Simulation summary

When substitutional I on the Te site in Pd2Te3 [R-3c, No. 167] (1 in 18) is calculated with GGA-PBEsol, the substitution energy is 0.2 eV.
When substitutional Si on the Al site (site 1 of 4) in Al7P6As [Imm2, No. 44] (1 in 14) is calculated with BLYP (remark: doubtful: it includes the strain energy of another functional's geometry), the substitution energy is 2.6 eV.
When substitutional S on the Cl site (next to 3 K, 1 Rb and 2 Tl) in RbK2TlCl4 [P2/m, No. 10] (1 in 16) is calculated with MACE-MPA-0 (machine-learned potential), the substitution energy is 2.6 eV.
When substitutional S on the N site (next to 6 Al) in YSc2Al3N6 [P-3m1, No. 164] (1 in 24) is calculated with PET-OMat-S (machine-learned potential), the substitution energy is 1.1 eV.